optB88-vdW predicts that PdRhSe3 in R-3, No. 148 (remark: doubtful: it includes the strain energy of another functional's geometry) has a formation energy per atom of -0.28 eV/atom.
GGA-PBEsol gives the (110) surface of MnIrCoAl in F-43m (4.1 Å film) an average DOS within approximately ±0.2 eV of the Fermi level of 1.230 states/eV per atom and a maximum site-projected spin moment of 2.874 Bohr magnetons.
HSE gives MoPtTi3 (110) in Cmcm, No. 63 (t_film = 8.5 Å) a work function φ of 4.02 eV.
HSE gives the (100) surface of Ga2Al3As3Sb2 in I-4m2 (4.2 Å film) a nearest-neighbor distance averaged over all atoms of 2.463 Å, a film thickness measured between the outermost atomic centers of 3.718 Å and a smallest interatomic separation of 2.387 Å.